| Formula | Symmetry | Case | Theory | Remark | Result |
|---|---|---|---|---|---|
| melilite-type barium magnesium disilicate | - | - | LMBJ | doubtful | harmonic mean of the directional hole effective masses 6.071 m_0 |
| Rb2PdBrCl2I | Amm2 | - | r²SCAN | doubtful | harmonic mean of the directional hole effective masses 1.973 m_0 |
| Cu2C2N2TeS | Pm | - | r2SCAN+SOC | - | harmonic mean of the directional hole effective masses 0.493 m_0 |
| BaSb2AlGaO7 | R3 | - | GGA-PBEsol | - | harmonic mean of the directional hole effective masses 1.427 m_0; mixing energy relative to BaSb2Al2O7 and BaSb2Ga2O7 in the R32 structure -0.311 meV per atom |
| AlGaTe2 | Cm | - | DFT-LDA | - | harmonic mean of the directional hole effective masses 0.221 m_0; mixing energy relative to GaTe and AlTe in the R-3m structure -15.52 meV per atom |
| KRhTe2 | R3m | - | GGA-PBEsol | - | harmonic mean of the directional hole effective masses 0.566 m_0; VRH shear modulus G 23.06 GPa; aggregate Young's modulus Y (VRH) 59.12 GPa; single-crystal elastic constant C11 95.83 GPa; single-crystal elastic constant C12 36.33 GPa |
| CrSeI | P2_1/m | - | r²SCAN | - | harmonic mean of the directional hole effective masses 1.035 m_0; highest spin magnetic moment among all atomic sites 3.224 Bohr magnetons |
| Be6NiO8 | Fm-3m | - | HSE12 | - | harmonic mean of the directional hole effective masses 1.272 m_0; VRH shear modulus G 144.0 GPa; aggregate Young's modulus Y (VRH) 358.9 GPa; single-crystal elastic constant C11 322.7 GPa; single-crystal elastic constant C12 191.7 GPa; single-crystal elastic constant C44 242.2 GPa |
| Cs2NiBr5 | I4mm | - | HLE16 | doubtful | harmonic mean of the directional hole effective masses 2.365 m_0 |
| GaAlSeS | P-3m1 | - | rVV10 | - | harmonic mean of the directional hole effective masses 0.354 m_0; VRH shear modulus G 18.30 GPa; aggregate Young's modulus Y (VRH) 46.36 GPa; single-crystal elastic constant C11 96.14 GPa; single-crystal elastic constant C12 26.27 GPa |
| MgAgCl3 | P-31m | - | N12 | doubtful | harmonic mean of the directional hole effective masses 1.820 m_0 |
| BaYAgSSe2 | Cmcm | - | HSE | - | harmonic mean of the directional hole effective masses 0.454 m_0 |
| Hf2ZrSn2S10 | Cm | - | r2SCAN+rVV10 | - | harmonic mean of the directional hole effective masses 0.826 m_0 |
| ZrSn2S6 | P-31m | two-dimensional structure, 2L | DFT-LDA | - | harmonic mean of the directional hole effective masses 1.603 m_0 |
| beta-tellurium monoiodide | - | two-dimensional structure, 1 monolayer | DFT-LDA | - | harmonic mean of the directional hole effective masses 0.314 m_0 |
| Be6Hg2MgZn3Te12 | Cm | - | HSE | - | harmonic mean of the directional hole effective masses 0.436 m_0; mixing energy relative to Be3HgZn2Te6 and Be3HgMg2Te6 in the P3m1 structure 2.018 meV per atom |